First-principles data

Compound  Space group  Case  Method  Remark  Defect formation energy [eV]
YScAlN$_{3}$  P1  $\mathrm{Sc_{Y}}^{0}$ center (site 2 of 2), 24-atom cell, chemical potentials of the pure elements  revTPSS  doubtful: it includes the strain energy of another functional's geometry  -0.76
HfSeTe  P3m1  $\mathrm{V_{Hf}}^{0}$ center (next to 6 Se), 36-atom cell, chemical potentials of the pure elements  PET-OMAD-S (machine-learned potential)  doubtful: it includes the strain energy of another functional's geometry  6.55
SnGe3  Pmn21  neutral Ge vacancy (site 5 of 6), 32-atom cell, Sn-rich  PBEsol+D3  doubtful: it includes the strain energy of another functional's geometry  1.69
L12 VIr$_{3}$  -  $\mathrm{H_{i}}^{0}$ center, 32-atom supercell, V-rich conditions  r²SCAN  -  0.67
La$_{2}$ReO$_{5}$  P4/n  $\mathrm{Li_{i}}^{0}$ center, 32-atom cell, chemical potentials of the pure elements  r²SCAN  doubtful: it includes the strain energy of another functional's geometry  -0.21
GaAlN2  P3m1  neutral Al vacancy (site 2 of 3), 48-atom cell, from the pure elements  PET-OMat-S (machine-learned potential)  -  8.66
MgInAlO4  R3m  neutral Al-on-In antisite, 28-atom cell, from the pure elements  LAK  doubtful: it includes the strain energy of another functional's geometry  -2.51
ZrPdSn  F-43m  neutral Pd interstitial, 24-atom cell, from the pure elements  r²SCAN  -  0.25